Calculated properties

Crystal; System; Method; Remark; Result
Ge-O bond breaking by HF(aq) in GeO2 modeled as a Ge(OGeH3)(OH)2-OGeH3 cluster; 3 further explicit waters, etchant at 1 mol/L, associative path; ωB97M-V/C-PCM//B3LYP-D4; this method missed its lab check; "Gibbs energy barrier at 25 °C (largest rise from the reactants or any minimum reached first) 46.5 kJ/mol; log10 of the Eyring rate per bond in s⁻¹ (25 °C, 1 mol/L of etchant) 4.6"
aqueous oxidation of the Ge-Ge bond of GeH3-GeH3 (a cluster model of germanium) by peracetic acid; 3 further explicit waters, etchant at 1 mol/L, one-step oxidation; PBE0-D3(BJ)/SMD//B3LYP-D4; "this method missed its lab check; B3LYP-D4 and ωB97M-V disagree, so the saddle may be misplaced; ωB97M-V's barriers for Ge and SiGe are far above those from measured etch rates"; "Gibbs energy barrier at 25 °C (largest rise from the reactants or any minimum reached first) 133.3 kJ/mol; log10 of the Eyring rate per bond in s⁻¹ (25 °C, 1 mol/L of etchant) -10.6"
hydrolytic cleavage of the silicon–carbon bond in Si(OH)3-CH2CH2SiH3 (a molecular model for SiC or SiCO) by H3O⁺ in aqueous acid; 3 further explicit waters, etchant at 1 mol/L, an alternative to the lowest path found, direct path with no adduct; ωB97M-V/SMD//B3LYP-D4; "this method missed its lab check; probably too high, as the hydronium must stay beside the bond"; Gibbs energy barrier at 25 °C (largest rise from the reactants or any minimum reached first) 210.9 kJ/mol
F⁻ attack on a Ge(OGeH3)(OH)2-OGeH3 cluster representing GeO2 with Ge–O bond rupture in aqueous medium; 3 further explicit waters, etchant at 1 mol/L, associative path; LC-ωPBE-D3(BJ)/SMD//B3LYP-D4; this method missed its lab check; "Gibbs energy barrier at 25 °C (largest rise from the reactants or any minimum reached first) 77.6 kJ/mol; log10 of the Eyring rate per bond in s⁻¹ (25 °C, 1 mol/L of etchant) -0.8"
OH⁻-induced silicon–oxygen bond cleavage in SiF3–OB(OH)3⁻ (a molecular model of borosilicate glass) in aqueous medium; 3 further explicit waters, etchant at 1 mol/L, an alternative to the lowest path found, associative path; r2SCAN-D4/SMD//B3LYP-D4; "this method missed its lab check; continuum solvation is poor at so high a charge"; Gibbs energy barrier at 25 °C (largest rise from the reactants or any minimum reached first) 60.6 kJ/mol
aqueous cleavage of the Si-O bond of Si(OH)3-OSO2OH (a cluster model of SiO2 in sulfuric acid) by H3PO4; 3 further explicit waters, etchant at 1 mol/L, an alternative to the lowest path found, associative path; r2SCAN-D4/SMD//B3LYP-D4; this method missed its lab check; Gibbs energy barrier at 25 °C (largest rise from the reactants or any minimum reached first) 43.4 kJ/mol
aqueous cleavage of the Si-O bond of Si(OH)2(O⁻)-OSiH3 (a cluster model of SiO2 in an alkali) by acid hydrolysis with H3O⁺; 3 further explicit waters, etchant at 1 mol/L, associative path; DLPNO-CCSD(T)/CBS//B3LYP-D4 plus ωB97M-V/SMD solvation; this method missed its lab check; "Gibbs energy barrier at 25 °C (largest rise from the reactants or any minimum reached first) 83.0 kJ/mol; log10 of the Eyring rate per bond in s⁻¹ (25 °C, 1 mol/L of etchant) -1.8"
aqueous cleavage of the Si-Cl bond of Si(SiH3)3-Cl (a cluster model of silicon after a halogen's etch) by water (helped by NH4⁺); 3 further explicit waters, etchant at 1 mol/L, direct path with no adduct; LC-ωPBE-D3(BJ)/SMD//B3LYP-D4; this method missed its lab check; "Gibbs energy barrier at 25 °C (largest rise from the reactants or any minimum reached first) 46.3 kJ/mol; log10 of the Eyring rate per bond in s⁻¹ (25 °C, 1 mol/L of etchant) 4.7"
aqueous cleavage of the Si-O bond of Si(OH)3-OAl(OH)3⁻ (a cluster model of a silicate of Al) by water; 3 further explicit waters, in pure water, an alternative to the lowest path found, associative path; r2SCAN-D4/SMD//B3LYP-D4; "this method missed its lab check; the metal has fewer neighbors than in many solids, so may react far more easily than its film; the metal may hold too few waters; forms with a further bridge, which can be much lower, were left out"; Gibbs energy barrier at 25 °C (largest rise from the reactants or any minimum reached first) 102.9 kJ/mol
silicon–carbon bond scission by the HF2⁻ ion in water for SiC or SiCO modeled as the cluster Si(OH)2F-CH2SiH3; 3 further explicit waters, etchant at 1 mol/L, an alternative to the lowest path found, associative path; PBE0-D3(BJ)/SMD//B3LYP-D4; this method missed its lab check; Gibbs energy barrier at 25 °C (largest rise from the reactants or any minimum reached first) 143.7 kJ/mol
aqueous oxidation of the Si-H bond of Si(NH2)3-H (a cluster model of hydrogen-rich nitride or polysilazane) by H2O2; 3 further explicit waters, etchant at 1 mol/L, multistep oxidation; LC-ωPBE-D3(BJ)/SMD//B3LYP-D4; "this method missed its lab check; probably overstates the barrier, as another protonated group would leave first"; "Gibbs energy barrier at 25 °C (largest rise from the reactants or any minimum reached first) 70.0 kJ/mol; log10 of the Eyring rate per bond in s⁻¹ (25 °C, 1 mol/L of etchant) 0.5"
reaction of F⁻(aq) with the low-k SiOCH model cluster Si(CH3)2(OH)-OH that breaks the Si–O bond; 3 further explicit waters, etchant at 1 mol/L, associative path; DLPNO-CCSD(T)/CBS//B3LYP-D4 plus ωB97M-V/SMD solvation; this method missed its lab check; "Gibbs energy barrier at 25 °C (largest rise from the reactants or any minimum reached first) 100.6 kJ/mol; log10 of the Eyring rate per bond in s⁻¹ (25 °C, 1 mol/L of etchant) -4.8"
Ga-P bond breaking by OH⁻(aq) in GaP modeled as a Ga(OH)2(H2O)-PH2 cluster; no further explicit waters, etchant at 1 mol/L, an alternative to the lowest path found, hydrolysis; ωB97M-V/SMD//B3LYP-D4; "this method missed its lab check; the metal has fewer neighbors than in many solids, so may react far more easily than its film; the metal may hold too few waters; with so few waters the separated reactants lie too high, so the etchant seems too reactive; ωB97M-V's barriers on metals are below measured ones"; Gibbs energy barrier at 25 °C (largest rise from the reactants or any minimum reached first) 125.5 kJ/mol
aqueous-phase acidic Si–Cl hydrolysis with H3O⁺ in a Si(SiH3)3–Cl cluster representing silicon after halogen etching; 3 further explicit waters, etchant at 1 mol/L, associative path; DLPNO-CCSD(T)/CBS//B3LYP-D4 plus ωB97M-V/SMD solvation; "this method missed its lab check; probably too high, as the hydronium must stay beside the bond"; "Gibbs energy barrier at 25 °C (largest rise from the reactants or any minimum reached first) 92.9 kJ/mol; log10 of the Eyring rate per bond in s⁻¹ (25 °C, 1 mol/L of etchant) -3.5"
the aqueous cleavage of the Al-O bond of Al(OH)2(H2O)-OSi(OH)3 (a cluster model of a silicate of Al) by HF2⁻; 3 further explicit waters, etchant at 1 mol/L, a path on which the metal first binds the new group; ωB97M-V/C-PCM//B3LYP-D4; "this method missed its lab check; the metal has fewer neighbors than in many solids, so may react far more easily than its film; the metal may hold too few waters; ωB97M-V's barriers on metals are below measured ones; forms with a further bridge, which can be much lower, were left out"; "Gibbs energy barrier at 25 °C (largest rise from the reactants or any minimum reached first) 66.7 kJ/mol; log10 of the Eyring rate per bond in s⁻¹ (25 °C, 1 mol/L of etchant) 1.1"
aqueous cleavage of the Ge-Ge bond of Ge(GeH3)(OH)2-GeH3 (a cluster model of germanium) by water (helped by ethylenediamine); 3 further explicit waters, etchant at 1 mol/L, associative path; ωB97M-V/SMD//B3LYP-D4; "this method missed its lab check; ωB97M-V's barriers for Ge and SiGe are far above those from measured etch rates"; "Gibbs energy barrier at 25 °C (largest rise from the reactants or any minimum reached first) 92.8 kJ/mol; log10 of the Eyring rate per bond in s⁻¹ (25 °C, 1 mol/L of etchant) -3.5; log10 of the second-order Eyring rate constant per bond in L mol⁻¹ s⁻¹ (25 °C, dilute limit) -3.5"
Si-O bond breaking by H3PO4(aq) in SiO2 modeled as a Si(OH)3-OSiF3 cluster; 3 further explicit waters, etchant at 1 mol/L, associative path; PBE0-D3(BJ)/SMD//B3LYP-D4; this method missed its lab check; "Gibbs energy barrier at 25 °C (largest rise from the reactants or any minimum reached first) 64.0 kJ/mol; log10 of the Eyring rate per bond in s⁻¹ (25 °C, 1 mol/L of etchant) 1.6"
aqueous cleavage of the Si-H bond of Si-H at a corner of a ten-atom cage cut from silicon and capped with H, as on a (111) face (a cluster model of silicon) by OH⁻; 3 further explicit waters, etchant at 1 mol/L, associative path; PBE0-D3(BJ)/SMD//B3LYP-D4; this method missed its lab check; "Gibbs energy barrier at 25 °C (largest rise from the reactants or any minimum reached first) 93.0 kJ/mol; log10 of the Eyring rate per bond in s⁻¹ (25 °C, 1 mol/L of etchant) -3.5"
SiH(GeH3)(OH)-GeH3 + H2O2 reaction in water (Si–Ge bond oxidation, cluster model of SiGe); 3 further explicit waters, etchant at 1 mol/L, multistep oxidation; ωB97M-V/C-PCM//B3LYP-D4; "this method missed its lab check; ωB97M-V's barriers for Ge and SiGe are far above those from measured etch rates"; "Gibbs energy barrier at 25 °C (largest rise from the reactants or any minimum reached first) 88.1 kJ/mol; log10 of the Eyring rate per bond in s⁻¹ (25 °C, 1 mol/L of etchant) -2.6"
aqueous-phase scission of the Si-O linkage by HF in the Si(CH3)2(OH)-OSiH3 cluster representing a low-κ SiCOH dielectric; 3 further explicit waters, etchant at 1 mol/L, an alternative to the lowest path found, associative path; ωB97M-V/SMD//B3LYP-D4; this method missed its lab check; Gibbs energy barrier at 25 °C (largest rise from the reactants or any minimum reached first) 83.5 kJ/mol
Si–N bond cleavage by aqueous NH2O⁻ in the silicon nitride cluster model Si(NH2)3-NHSiH3; 3 further explicit waters, etchant at 1 mol/L, associative path; LC-ωPBE-D3(BJ)/SMD//B3LYP-D4; "this method missed its lab check; ωB97M-V's Si-N barriers are far below those from measured etch rates"; "Gibbs energy barrier at 25 °C (largest rise from the reactants or any minimum reached first) 62.9 kJ/mol; log10 of the Eyring rate per bond in s⁻¹ (25 °C, 1 mol/L of etchant) 1.8"
H3O⁺-assisted cleavage of the Si–N bond of Si(NH2)3-NHSiH3 (a Si3N4 model cluster) by H3PO4 in water; 3 further explicit waters, etchant at 1 mol/L, its parts already together, associative path; PBE0-D3(BJ)/SMD//B3LYP-D4; "this method missed its lab check; probably overstates the barrier, as another protonated group would leave first; ωB97M-V's Si-N barriers are far below those from measured etch rates"; "Gibbs energy barrier at 25 °C (largest rise from the reactants or any minimum reached first) 43.7 kJ/mol; log10 of the Eyring rate per bond in s⁻¹ (25 °C, 1 mol/L of preassociated etchant) 5.1"
the aqueous oxidation of the Si-Si bond of Si(SiH3)2(OH)-SiH3 (a cluster model of silicon) by peracetic acid with HF; 3 further explicit waters, etchant at 1 mol/L, its parts already together, an alternative to the lowest path found, one-step oxidation; r2SCAN-D4/SMD//B3LYP-D4; this method missed its lab check; Gibbs energy barrier at 25 °C (largest rise from the reactants or any minimum reached first) 53.6 kJ/mol
oxidation of the Si-Ge bond in the SiGe cluster model SiH(GeH3)(OH)-GeH3 by aqueous peracetic acid; 3 further explicit waters, etchant at 1 mol/L, multistep oxidation; r2SCAN-D4/SMD//B3LYP-D4; "this method missed its lab check; ωB97M-V's barriers for Ge and SiGe are far above those from measured etch rates"; "Gibbs energy barrier at 25 °C (largest rise from the reactants or any minimum reached first) 58.1 kJ/mol; log10 of the Eyring rate per bond in s⁻¹ (25 °C, 1 mol/L of etchant) 2.6"
aqueous-phase H2SO4 attack cleaving the Ti–N linkage of the Ti(OH)3-NHTi(OH)3 cluster representing an oxidized titanium nitride surface; 3 further explicit waters, etchant at 1 mol/L, its parts already together, a second alternative to the lowest path found, a path on which the metal first binds the new group; LC-ωPBE-D3(BJ)/SMD//B3LYP-D4; "this method missed its lab check; the metal has fewer neighbors than in many solids, so may react far more easily than its film; the metal may hold too few waters; ωB97M-V's barriers on metals are below measured ones; forms with a further bridge, which can be much lower, were left out"; Gibbs energy barrier at 25 °C (largest rise from the reactants or any minimum reached first) 51.7 kJ/mol
Si-O bond breaking by HF(aq) in SiO2 modeled as a Si(OSiH3)(OH)2-OSiH3 cluster; 1 further explicit water, etchant at 1 mol/L, associative path; DLPNO-CCSD(T)/CBS//B3LYP-D4 plus ωB97M-V/SMD solvation; this method missed its lab check; "Gibbs energy barrier at 25 °C (largest rise from the reactants or any minimum reached first) 88.5 kJ/mol; log10 of the Eyring rate per bond in s⁻¹ (25 °C, 1 mol/L of etchant) -2.7"
the aqueous cleavage of the Si-O bond of Si(OSiH3)2F-OSiH3 (a cluster model of SiO2) by H2PO4⁻; 3 further explicit waters, etchant at 1 mol/L, associative path; r2SCAN-D4/SMD//B3LYP-D4; this method missed its lab check; "Gibbs energy barrier at 25 °C (largest rise from the reactants or any minimum reached first) 36.2 kJ/mol; log10 of the Eyring rate per bond in s⁻¹ (25 °C, 1 mol/L of etchant) 6.5"
hydrolytic Si–N scission mediated by aqueous NH3 in a Si(NHSiH3)3-NH2 cluster representing silicon nitride; 3 further explicit waters, etchant at 1 mol/L, associative path; r2SCAN-D4/SMD//B3LYP-D4; "this method missed its lab check; ωB97M-V's Si-N barriers are far below those from measured etch rates"; "Gibbs energy barrier at 25 °C (largest rise from the reactants or any minimum reached first) 55.7 kJ/mol; log10 of the Eyring rate per bond in s⁻¹ (25 °C, 1 mol/L of etchant) 3.0"
the aqueous cleavage of the Si-Si bond of SiH(SiH3)2-SiH3 (a cluster model of silicon) by F⁻; 3 further explicit waters, etchant at 1 mol/L, an alternative to the lowest path found, direct path with no adduct; DLPNO-CCSD(T)/CBS//B3LYP-D4 plus ωB97M-V/SMD solvation; this method missed its lab check; Gibbs energy barrier at 25 °C (largest rise from the reactants or any minimum reached first) 129.5 kJ/mol
aqueous cleavage of the Si-O bond of Si(CH2SiH3)(OH)2-OSiH3 (a cluster model of a low-k film or a silane's monolayer) by HF with H3O⁺; 3 further explicit waters, etchant at 1 mol/L, its parts already together, associative path; PBE0-D3(BJ)/SMD//B3LYP-D4; this method missed its lab check; "Gibbs energy barrier at 25 °C (largest rise from the reactants or any minimum reached first) 78.0 kJ/mol; log10 of the Eyring rate per bond in s⁻¹ (25 °C, 1 mol/L of preassociated etchant) -0.9"
H2O2-induced Si–Ge bond oxidation with F⁻ participation in aqueous medium for a cluster mimicking SiGe (SiH2(GeH3)-GeH3); 3 further explicit waters, etchant at 1 mol/L, its parts already together, multistep oxidation; r2SCAN-D4/SMD//B3LYP-D4; "this method missed its lab check; ωB97M-V's barriers for Ge and SiGe are far above those from measured etch rates"; "Gibbs energy barrier at 25 °C (largest rise from the reactants or any minimum reached first) 70.6 kJ/mol; log10 of the Eyring rate per bond in s⁻¹ (25 °C, 1 mol/L of preassociated etchant) 0.4"
aqueous-phase scission of the Si-O linkage by OH⁻ in the Si(CH3)2F-OSiH3 cluster representing an organosilicate low-κ dielectric; 3 further explicit waters, etchant at 1 mol/L, associative path; ωB97M-V/C-PCM//B3LYP-D4; this method missed its lab check; "Gibbs energy barrier at 25 °C (largest rise from the reactants or any minimum reached first) 48.0 kJ/mol; log10 of the Eyring rate per bond in s⁻¹ (25 °C, 1 mol/L of etchant) 4.4"